{"formula": "interstitial H in a TaN(001)/a-HfO₂/TaN(001) stack with an excess of 4.8 O per nm²", "case": "3.2 Å into the electrode, measured from interface 1, 8.0×10¹³/cm²", "xc": "PBEsol", "remark": "one site in one model", "Bader partial charge of H [e]": -0.47}
{"formula": "monoclinic hafnia", "sg": "P2₁/c, No. 14", "case": "O-site H (H(O)), Wyckoff position 4e, coordinated by 3 Hf and 1 O at an average distance of 2.19 Å", "xc": "r2SCAN", "QTAIM charge of the H atom with the defect in the +1 charge state [e]": -0.64, "QTAIM charge of the H atom with the defect in the -1 charge state [e]": -0.72}
{"formula": "HfSiO4", "sg": "I41/amd", "case": "interstitial H", "xc": "r2SCAN", "QTAIM charge of the H atom with the defect in the +1 charge state [e]": 0.63, "QTAIM charge of the H atom with the defect in the -1 charge state [e]": -0.76}
{"formula": "interstitial hydrogen in an a-HfO₂ stack contacted on both sides by TiN(001) electrodes", "case": "3.2 Å into the electrode, measured from interface 1, 8.6×10¹³/cm²", "xc": "HSE06", "remark": "one site in one model", "Bader partial charge of H [e]": -0.40}
{"formula": "Cu2O", "sg": "Pn-3m", "case": "H on O's site", "xc": "r2SCAN", "QTAIM charge of the H atom with the defect in the +1 charge state [e]": -0.36, "QTAIM charge of the H atom with the defect in the 0 charge state [e]": -0.31, "QTAIM charge of the H atom with the defect in the -1 charge state [e]": -0.38}
{"formula": "2H-MoSe2", "sg": "P63/mmc", "case": "H on Se's site", "xc": "r2SCAN+rVV10", "QTAIM charge of the H atom with the defect in the +1 charge state [e]": -0.44, "QTAIM charge of the H atom with the defect in the 0 charge state [e]": -0.43, "QTAIM charge of the H atom with the defect in the -1 charge state [e]": -0.42}
{"formula": "GeSi₃", "sg": "P4̄m2, No. 115", "case": "interstitial H atom (Hᵢ), chemically ordered alloy", "xc": "r2SCAN", "remark": "may be far off, from a poor partition", "QTAIM charge of the H atom with the defect in the +1 charge state [e]": -0.77, "QTAIM charge of the H atom with the defect in the -1 charge state [e]": -0.59}
{"formula": "rutile magnesium fluoride", "sg": "P4₂/mnm, No. 136", "case": "F-site H (H(F))", "xc": "r2SCAN", "QTAIM charge of the H atom with the defect in the +2 charge state [e]": 0.73, "QTAIM charge of the H atom with the defect in the 0 charge state [e]": -0.80}
{"formula": "interstitial H in a stack of monoclinic HfO2(010) between Mo(110) electrodes with 5.6 more O per nm²", "case": "3.3 Å into the electrode, measured from interface 1, 9.4×10¹³/cm²", "xc": "PBEsol", "remark": "one site in one model", "Bader partial charge of H [e]": -0.49}
{"formula": "interstitial H in a Ti₃AlC(001)/m-HfO₂(001)/Ti₃AlC(001) stack", "case": "4.1 Å into the electrode, measured from interface 1, 7.5×10¹³/cm²", "xc": "LAK", "remark": "one site in one model", "Bader partial charge of H [e]": -0.97}
{"formula": "c-boron arsenide", "case": "As-site H (H(As))", "xc": "r2SCAN", "remark": "this charge state isn't settled", "QTAIM charge of the H atom with the defect in the +1 charge state [e]": -0.59, "QTAIM charge of the H atom with the defect in the 0 charge state [e]": -0.60}
{"formula": "H_i in the W(110)/a-HfO₂/W(110) stack with 6.2 excess O per nm²", "case": "3.8 Å into the electrode, measured from interface 1, 8.8×10¹³/cm²", "xc": "HSE06", "remark": "one site in one model", "Bader partial charge of H [e]": -0.57}
{"formula": "sinoite (disilicon dinitride oxide)", "case": "O-site H (H(O))", "xc": "r2SCAN", "remark": "this charge state isn't settled", "QTAIM charge of the H atom with the defect in the -2 charge state [e]": -0.72}
{"formula": "diamond-cubic Ge", "sg": "Fd-3m", "case": "interstitial H", "xc": "r2SCAN", "QTAIM charge of the H atom with the defect in the +1 charge state [e]": -0.41, "QTAIM charge of the H atom with the defect in the -1 charge state [e]": -0.42}
{"formula": "H adsorbed on free-standing single-layer MoSi₂N₄", "xc": "HSE06", "remark": "such sites, shapes and spins missed their lab check", "Bader charge of the H atom in charge state -1 [e]": -0.70}
{"formula": "interstitial H in a TaC(001)/m-HfO₂(001)/TaC(001) stack", "case": "3.8 Å into the electrode, measured from interface 2, 7.5×10¹³/cm²", "xc": "PBEsol", "remark": "one site in one model", "Bader partial charge of H [e]": -0.14}
{"formula": "ZnTe (zinc telluride)", "sg": "F4̄3m, No. 216", "case": "interstitial H atom (Hᵢ)", "xc": "r2SCAN+rVV10", "QTAIM charge of the H atom with the defect in the +1 charge state [e]": -0.24, "QTAIM charge of the H atom with the defect in the -1 charge state [e]": -0.46}
{"formula": "rutile SnO2", "sg": "P42/mnm", "case": "H on O's site", "xc": "r2SCAN", "QTAIM charge of the H atom with the defect in the +1 charge state [e]": -0.51}
{"formula": "polar orthorhombic zirconium dioxide", "case": "O-site H (H(O)), 4a site, nearest neighbours 3 Zr + 1 O, d_avg = 2.23 Å", "xc": "r2SCAN", "QTAIM charge of the H atom with the defect in the +1 charge state [e]": -0.65, "QTAIM charge of the H atom with the defect in the -1 charge state [e]": -0.70}
{"formula": "cristobalite-like germanium diselenide", "sg": "I4̄2d, No. 122", "case": "interstitial H atom (Hᵢ)", "xc": "r2SCAN+rVV10", "QTAIM charge of the H atom with the defect in the +1 charge state [e]": 0.03, "QTAIM charge of the H atom with the defect in the -1 charge state [e]": -0.06}
{"formula": "H_Se point defect in a free-standing Cairo-pentagonal PdSe₂ monolayer", "xc": "HSE06", "remark": "such sites, shapes and spins missed their lab check", "Bader charge of the H atom in charge state 0 [e]": -0.07, "μ_spin, net, at charge -1 [μ_B]": 0.0, "separation between the H atom and its closest neighbour, Pd, for q = -1 [Å]": 1.66, "Bader charge of the H atom in charge state -1 [e]": -0.11}
{"formula": "Pb₂ZrTiO₆ (PZT 50/50)", "sg": "R3m, No. 160", "case": "O-site H (H(O)), at the 9b lattice site, whose 1 titanium and 1 zirconium neighbours lie at a mean distance of 2.05 Å", "xc": "r2SCAN", "QTAIM charge of the H atom with the defect in the +1 charge state [e]": -0.61, "QTAIM charge of the H atom with the defect in the -1 charge state [e]": -0.62}
{"formula": "zincblende cadmium sulphide", "case": "S-site H (H(S))", "xc": "r2SCAN", "QTAIM charge of the H atom with the defect in the +1 charge state [e]": -0.41}
{"formula": "B-tantala", "case": "interstitial H atom (Hᵢ)", "xc": "r2SCAN", "QTAIM charge of the H atom with the defect in the +1 charge state [e]": 0.64, "QTAIM charge of the H atom with the defect in the -1 charge state [e]": -0.37}
{"formula": "hexagonal lanthana", "sg": "P3̄m1, No. 164", "case": "O-site H (H(O)), 1a site, nearest neighbours 6 La + 6 O, d_avg = 2.94 Å", "xc": "r2SCAN", "QTAIM charge of the H atom with the defect in the +1 charge state [e]": -0.70}
{"formula": "HfZrO₄ (HZO)", "sg": "P2₁, No. 4", "case": "O-site H (H(O)), ordered alloy, lattice site 2a, coordination shell Zr ×2, Hf ×1, O ×1 at avg. 2.21 Å", "xc": "r2SCAN", "QTAIM charge of the H atom with the defect in the +1 charge state [e]": -0.65, "QTAIM charge of the H atom with the defect in the 0 charge state [e]": -0.71, "QTAIM charge of the H atom with the defect in the -1 charge state [e]": -0.69}
{"formula": "zincblende gallium(III) arsenide", "case": "interstitial H atom (Hᵢ)", "xc": "r2SCAN", "QTAIM charge of the H atom with the defect in the +1 charge state [e]": -0.32, "QTAIM charge of the H atom with the defect in the -1 charge state [e]": -0.48}
{"formula": "quartz (silicon dioxide)", "sg": "P3₂21, No. 154", "case": "interstitial H atom (Hᵢ)", "xc": "r2SCAN", "QTAIM charge of the H atom with the defect in the +1 charge state [e]": 0.68, "QTAIM charge of the H atom with the defect in the -1 charge state [e]": -0.73}
{"formula": "interstitial hydrogen in an a-Al₂O₃ stack contacted on both sides by TiN(001) electrodes", "case": "3.6 Å into the electrode, measured from interface 2, 8.6×10¹³/cm²", "xc": "PBEsol", "remark": "one site in one model", "Bader partial charge of H [e]": 0.20}
{"formula": "Al7BN8", "sg": "Cm", "case": "interstitial H, an ordered alloy", "xc": "r2SCAN", "QTAIM charge of the H atom with the defect in the +1 charge state [e]": 0.31, "QTAIM charge of the H atom with the defect in the -1 charge state [e]": -0.85}
{"formula": "wurtzite zinc(II) oxide", "sg": "P6₃mc, No. 186", "case": "O-site H (H(O))", "xc": "r2SCAN", "QTAIM charge of the H atom with the defect in the +1 charge state [e]": -0.50}
{"formula": "H_i in the Ru(0001)/a-SiO₂/Ru(0001) stack with 1.1 excess O per nm²", "case": "3.2 Å into the electrode, measured from interface 2, 10.5×10¹³/cm²", "xc": "HSE06", "remark": "one site in one model; run without spin", "Bader partial charge of H [e]": -0.21}